Calculated properties

[HSE] FeSeS in P213: calculated direct gap E_g^dir = 1.84 eV, bandgap calculated with spin–orbit coupling (SOC) = 1.83 eV
[r2SCAN+rVV10] BaSrTiS4 in P21/m: density-of-states mass of conduction electrons = 2.6 mₑ, electron effective density of states (Nc) at 300 K = 1.1e+20 per cm³, E_CB2 − E_CB1 = 0.19 eV, hole effective mass = 1.4 mₑ, hole DOS effective mass = 4.4 mₑ, N_v at 300 K = 2.3e+20 per cm³
[r²SCAN] Ti4NiAu in P4/mmm: maximum ρλ over the transport axes = 17.6 ×10⁻¹⁶ Ω m²
[r2SCAN+rVV10] CsCuZrTe2S in Cmcm: Cu quadrupolar coupling magnitude = 16.8 MHz, frequency of the uppermost Cu NQR line = 9.27 MHz, Zr-site V_zz = -2.58 ×10²¹ V/m², Zr-site field-gradient asymmetry parameter = 0.15, Zr quadrupolar coupling magnitude = 11.0 MHz, frequency of the uppermost Zr NQR line = 3.28 MHz
[r²SCAN] Sc2GeP in Cmcm: interband imaginary permittivity ε″ at 0.5 eV = 21, interband imaginary permittivity ε″ at 0.75 eV = 17, interband imaginary permittivity ε″ at 1 eV = 13, interband imaginary permittivity ε″ at 1.25 eV = 13, interband imaginary permittivity ε″ at 1.5 eV = 14, interband imaginary permittivity ε″ at 2 eV = 14
[r²SCAN] B6P in R-3m: nearest-neighbour B–B distance = 1.74 Å, first-neighbor distance r(B–P) = 1.91 Å
[r²SCAN] thortveitite (Sc2Si2O7) in C2/m: slope of E_g versus pressure = 28.2 meV/GPa, calculated band-gap deformation potential dE_g/d ln V = -4.81 eV, calculated V(∂E_g^dir/∂V) = -5.60 eV, K = 171 GPa
[r²SCAN] SrMg3Rh2 in P6/mmm: Rh 4d PDOS per atom integrated over occupied states = 9.0, occupied Rh 4d band centre relative to E_F = -1.77 eV